Calculated properties

- EuAlF5 (Immm): r2SCAN elongation of the crystal's equilibrium form 1.08, ECS flatness 1.52, Wulff area fraction of the main facet family 52 %, weighted surface energy of the Wulff shape 0.498 J/m2, nanoparticle formation energy (size 5 nm) -3.860 eV atom⁻¹, Wulff shape sphericity Ψ 0.89
- La₁₁V₄O₂₆ (#2): r2SCAN elongation of the crystal's equilibrium form 1.2, ECS flatness 1.18, Wulff area fraction of the main facet family 33 %, weighted surface energy of the Wulff shape 0.619 J/m2, nanoparticle formation energy (size 5 nm) -3.375 eV atom⁻¹, Wulff shape sphericity Ψ 0.85
- ZrSi₂O₆ (#15): r2SCAN+rVV10 elongation of the crystal's equilibrium form 1.2, ECS flatness 1.044, Wulff area fraction of the main facet family 44 %, weighted surface energy of the Wulff shape 1.13 J/m2, nanoparticle formation energy (size 5 nm) -3.142 eV atom⁻¹, Wulff shape sphericity Ψ 0.86
- Sc₅Se₅S₂ (#12): r2SCAN+rVV10 elongation of the crystal's equilibrium form 1.05, ECS flatness 1.13, Wulff area fraction of the main facet family 42 %, weighted surface energy of the Wulff shape 0.709 J/m2, nanoparticle formation energy (size 5 nm) -1.869 eV atom⁻¹, Wulff shape sphericity Ψ 0.89
- Sc₂Rh₅SiB₂ (#127): r2SCAN elongation of the crystal's equilibrium form 1, ECS flatness 1.11, Wulff area fraction of the main facet family 43 %, weighted surface energy of the Wulff shape 2.07 J/m2, nanoparticle formation energy (size 5 nm) -0.765 eV atom⁻¹, Wulff shape sphericity Ψ 0.95
- Ti₃VC₄ (#65): r2SCAN elongation of the crystal's equilibrium form 1.05, ECS flatness 1, weighted surface energy of the Wulff shape 1.583 J/m2, nanoparticle formation energy (size 5 nm) -0.729 eV atom⁻¹, Wulff shape sphericity Ψ 0.81
- FeIr₅ (#65): r2SCAN elongation of the crystal's equilibrium form 1.01, ECS flatness 1.009, weighted surface energy of the Wulff shape 2.58 J/m2, nanoparticle formation energy (size 5 nm) 0.229 eV atom⁻¹, Wulff shape sphericity Ψ 0.92
- Cu₃O₂(BO₃) (#14): r2SCAN elongation of the crystal's equilibrium form 1.09, nanoparticle formation energy (size 5 nm) -1.138 eV atom⁻¹